Task: estimate the DFT-r2SCAN result for an O atom (bonded to 1 Ga and 2 Zn; 2.89 Å from the defect) at an O vacancy with one H 2.2 Å away (charge -1; as H on metal; the missing O was bonded to 2 Ga and 2 Zn; the metals nearest to the vacant site are Ga at 1.4 Å, Ga at 1.6 Å, Zn at 2.1 Å, Zn at 2.6 Å and Zn at 2.7 Å) in amorphous Ga-Zn-O with Ga:Zn = 1:1 (remark: such values missed their lab check; a learned potential made the glass; metals trap two of the electrons).
Answer: nuclear quadrupole coupling constant C_Q of ¹⁷O -4.25 MHz and asymmetry parameter η of the electric field gradient tensor 0.65

Task: estimate the r²SCAN ΔSCF on r²SCAN+rVV10 geometries result for an F atom (bonded to 2 Hf of the surface) of reacted ClF3 (split into ClF (with no bond to the surface) and 2 × F (on Hf)) on amorphous HfO2 with 6.7 OH per nm² (coverage 0.84 per nm²) (remark: not checked against measurements; one small patch, and a learned potential made the glass; other products may be lower).
Answer: F 1s CLS relative to gas-phase ClF3 (F bonded to Cl, averaged over 3 atoms) -4.25 eV, ΔEIS(F 1s) relative to F bonded to Cl in gaseous ClF3, averaged over 3 such F atoms -2.92 eV and final-state (screening) contribution to the F 1s binding-energy shift relative to F bonded to Cl in gaseous ClF3, averaged over 3 such atoms -1.33 eV

Task: estimate the harmonic transition-state theory on r²SCAN+rVV10//rev-vdW-DF2 result for the reaction RhCp(CO)2* + O* → Rh(CO)2* + cyclo[CH(O)CHCHCHCH]* on Rh(100) (remark: the same calculation in rev-vdW-DF2 missed its lab check on barriers; the path's real top is probably higher; only an estimate, as no saddle converged).
Answer: base-10 logarithm of the per-site reverse rate constant in s⁻¹ at 300 °C and unit coverages 3.9

Q: What does rev-vdW-DF2 give for Ru3/H-Si(111), with one H on every top Si atom (lowest-energy isomer located, incl. any surface reaction) (remark: the same calculation in r2SCAN+rVV10 missed its lab check; an atom lies within the surface; the lowest form lies wholly beneath the top layer; it reacts with the surface, and a lower structure may well be missing)?
A: The energy gain per atom on clustering of isolated adatoms (positive if clustering is favourable) is 0.72 eV.